DFT results

Within OFR2, B2 TiCo (space group Pm-3m) is found to have a mean atomic volume of 13.3 Å3/atom.
Within HSE06, double perovskite Ba2ZnMoO6 is found to have a calculated energy gap of 3.62 eV.
Within r2SCAN+rVV10, PrCoGe2 (space group Cmcm) is found to have a mean atomic volume of 18.6 Å3/atom.
rock-salt sodium bromide (space group Fm-3m) was studied in r2SCAN, where its calculated lowest direct bandgap equals 4.98 eV. When it is measured, the band gap is 7.7 eV (single crystal).
Sc2Fe3Ir (space group P63/mmc) was studied in r2SCAN, where its elastic shear modulus equals 74 GPa and its Young's modulus of elasticity equals 186 GPa.
Within PBEsol+DMFT at 600 K with a fixed double counting, paramagnetic, Fe2GaAl (space group Pmmm) is found to have an energy gap from paramagnetic DMFT of 0.0 eV, an effective mass enhancement from dynamical mean-field theory of 4.08, a γ_DMFT per f.u. of 76.8 mJ/(mol K²), a max. local √⟨m_z²⟩ (DMFT) of 2.15 μ_B and a largest long-time local moment (z component, paramagnetic DMFT) of 1.54 μ_B.
Dy2V2O7 (space group Fd-3m) was studied in r2SCAN (remark: 4f moments left out), where its largest atom-resolved magnetic moment equals 0.84 μ_B, its spontaneous magnetization equals 0.19 T, its absolute spin polarisation at the Fermi level equals 100 % and its energy of the lowest non-ferromagnetic order relative to the ferromagnetic state equals 10 meV per magnetic atom.
Within the RPA on a second structure type (on r2SCAN's orbitals), hexagonal lithium iodide is found to have a RPA relative energy of the rock-salt structure of 16 meV per atom.
Within HSE06, HgZnS2 (space group R3m) is found to have a total magnetic moment per atom of 0.00 Bohr magnetons per atom.
Within HSE06, SrTeS3 (space group Pna21) is found to have a calculated energy gap of 2.22 eV.
Within HSE06, La3CuSnSe7 (space group P63) is found to have a mean atomic volume of 26.5 Å3/atom.
Within r2SCAN, ErMn2Ge2 (space group I4/mmm) is found to have an elastic shear modulus of 50 GPa and a Young's modulus of elasticity of 125 GPa.
Mg5P8 (space group C2/m) was studied in HSE06, where its calculated lowest direct bandgap equals 1.35 eV.
The (10-1) surface of Ca3ZrSi2O9 (space group P21/c) was studied in r2SCAN, where its surface formation energy equals 1.12 J m-2.
Within r2SCAN, HfZr2C3 (space group P-3m1) is found to have an E_f of -1.03 eV per atom.
Cr6Ni16Si7 G phase was studied in r2SCAN, where its E_f equals -0.42 eV per atom.
Within HSE06, strontium metavanadate (space group Pbcn) is found to have a calculated lowest direct bandgap of 3.62 eV, a ρ of 4.26 g/cc and a ΔE vs. competing phases of 56 meV per atom.
YPd2O4 (space group I41/a) was studied in r2SCAN, where its E_f equals -1.81 eV per atom.
SnVO(PO4) (space group P-1) was studied in r2SCAN+U, where its stabilisation energy of spiral magnetic order with respect to the lowest-energy collinear order equals 0.0 meV per magnetic atom, its departure from collinearity between the closest mutually rotated neighbouring moments in the spiral equals 0.00 degrees and its spin-spiral rotation angle per unit length equals 0 ° per nm.
K2Na2Gd4Nb2O13 (space group C2/c) was studied in r2SCAN, where its E_f equals -3.09 eV per atom.
scandium oxide (space group P-3m1) was studied in AFQMC on cohesion (against r2SCAN), where its ΔE_coh (AFQMC − DFT) equals -0.08 eV per atom.
AgMgGaSe3 (space group Cm) was studied in AFQMC on cohesion (with the RPA's size correction), where its AFQMC cohesive energy equals 3.39 eV per atom and its ratio of the correlation contribution to the total cohesive energy equals 39 %.
Y5AlSe4 (space group I4/m) was studied in derived from r2SCAN and from the RPA on formation and cohesion (on r2SCAN's orbitals), where its shift in formation energy E_f on going from DFT to RPA equals 0.014 eV per atom.
Within r2SCAN, La3AlS6(221) surface (space group Cmc21) is found to have a surface formation energy of 0.58 J m-2.